1. AlYbSrLiSbSe2 [P6_3/mmc]: DFT-r2SCAN formation energy -1.48 eV per atom
2. ZrCr4N5 [I4/m]: DFT-r2SCAN formation energy -1.02 eV per atom
3. Hf3SrN4 [R-3m]: DFT-r2SCAN formation energy -1.76 eV per atom
4. Ba5VMo4O20 [P-1]: r2SCAN+U formation energy -2.63 eV per atom
5. Zr5Cd4PbB8 [P-3m1]: DFT-r2SCAN formation energy -0.70 eV per atom
6. K2Si2O5 [Pccn]: DFT-r2SCAN formation energy -2.70 eV per atom [experiment: K2Si2O5 (phase not stated): formation enthalpy = -2508.7 kJ/mol (298 K)]
7. Ga3Ni2CoGe [R-3m]: DFT-r2SCAN formation energy -0.25 eV per atom
8. PtSbSe2S2 [P3m1]: r2SCAN+rVV10 formation energy -0.28 eV per atom
9. Ca2AlTaO6 [R3]: DFT-r2SCAN formation energy -3.28 eV per atom
10. Ba3TiS5 [I4/mcm]: DFT-r2SCAN formation energy -2.20 eV per atom
11. BaAuBi [P63/mmc]: r2SCAN+rVV10 formation energy -0.92 eV per atom
12. ZnPt3O7 [R-3]: DFT-r2SCAN formation energy -0.77 eV per atom
13. Th16Ni15LiN32 [I4/m]: DFT-r2SCAN formation energy -1.08 eV per atom
14. Sm4(HO2)(SeO3)4(OH)3·4H2O [P1]: r2SCAN+rVV10 formation energy -1.71 eV per atom
15. Mg3CdTe3S [R3m]: HSE06+D3 formation energy -0.95 eV per atom
16. Y2Pd6B [R-3m]: DFT-r2SCAN formation energy -0.85 eV per atom
17. ZnNi12Sb3 [P4/mmm]: DFT-r2SCAN formation energy -0.11 eV per atom
18. La3Sc2Ga3O12 garnet: DFT-r2SCAN formation energy -3.22 eV per atom
19. La2IrSi3 [P6/mmm]: r2SCAN+rVV10 formation energy -0.99 eV per atom
20. La12IrNb3O28 [Pm]: DFT-HSE06 formation energy -3.23 eV per atom
21. NiIr2Ge6 [P-3m1]: DFT-r2SCAN formation energy -0.18 eV per atom
22. In5Pd5Ni10N3 [P4/mmm]: DFT-r2SCAN formation energy -0.22 eV per atom
23. Ba3OTe2 [Pnma]: r2SCAN+rVV10 formation energy -2.34 eV per atom
24. K6TeS2 [Immm]: DFT-HSE06 formation energy -1.13 eV per atom
25. Ti2Ru4SnSi [I41/amd]: r2SCAN+rVV10 formation energy -0.80 eV per atom
26. Ta2Zn2Mg2O9 [P-3c1]: DFT-HSE06 formation energy -2.56 eV per atom
27. InMg13Te7Se7 [P1]: HSEsol formation energy -1.12 eV per atom
28. ScMn2Fe4InSn5 [Amm2]: DFT-r2SCAN formation energy -0.12 eV per atom
29. ThIn2Br6 [C2/c]: r2SCAN+rVV10 formation energy -1.44 eV per atom
30. Bi3Ba2SbO12 [P-31m]: r2SCAN+rVV10 formation energy -1.69 eV per atom
31. Pd2BiTe2 [P6_3/mmc]: DFT-r2SCAN formation energy -0.33 eV per atom
32. Hg2HfB [P-3m1]: DFT-r2SCAN formation energy -0.40 eV per atom